{"compound": "Al(CH3CH(CH2)CH3)2(Me-amd) adsorbate on the (Al,Ni)-terminated NiAl(110) slab", "system": "Me-amd: N,N'-dimethylacetamidinate", "method": "rev-vdW-DF2", "shortest bond from adsorbate Al to surface Ni [Å]": 2.73, "shortest bond from adsorbate Al to surface Al [Å]": 2.91, "shortest bond from adsorbate N to surface Al [Å]": 2.01, "longest Al-C bond length within the adsorbate [Å]": 2.03, "longest C-C bond length within the adsorbate [Å]": 1.54, "longest C-N bond length within the adsorbate [Å]": 1.48}